## NaICl2 (space group P63/mmc, no. 194), (11-20) facet, 10.9 Å thick film
HSE06 results
surface energy γ: 0.09 J m⁻²